Computed values

trigonal Mg3P2 (#164), (10-11) surface plane, 12.5 Å slab by optB88-vdW => electron affinity (EA) 4.51 eV
orthorhombic CoNiGeSi (#26), (0 1 0) surface plane, 5.8 Å slab by r²SCAN => density of states within about 0.2 eV of the Fermi energy 0.363 states/eV per atom
Cu2ClI (Pmc21) by GGA-PBE => length of lattice vector a 4.099 Å, lattice parameter b 6.950 Å, lattice constant c 6.687 Å, density 5.046 g/cm^3, average nearest-neighbor distance 2.428 Å, minimum nearest-neighbour distance 2.354 Å
trigonal BiSb5Te6 (#156), Ge(Sb) (site 5 of 5), 6.67% Ge-doped by r²SCAN+rVV10 (remark: doubtful: the moment doesn't fit the electron count, so bands are partly filled on this k-mesh) => net spin magnetisation per cell 0.778 μ_B, maximum site-projected spin moment 0.062 μ_B
CdAs (Pbca), (010) surface, 7.8 Å film by HSE06@PBE => IP 4.91 eV
PbSn4 (I-4m2) by GGA-PBEsol => Voigt–Reuss–Hill shear modulus 17.29 GPa, Young's modulus (Voigt–Reuss–Hill average) 45.07 GPa, elastic modulus C11 64.06 GPa, elastic modulus C12 20.43 GPa, elastic modulus C13 30.02 GPa, elastic modulus C33 54.27 GPa
Fe2CoPt (Immm) by GGA-PBE => cell volume per atom 12.8 Å³ per atom
monoclinic Th3B2C3 (#10), (1 1 0) surface plane, 5.2 Å slab by GGA-PBEsol => average nearest-neighbor distance 1.970 Å, film thickness t from the outermost nuclear positions 3.087 Å, minimum nearest-neighbour distance 1.487 Å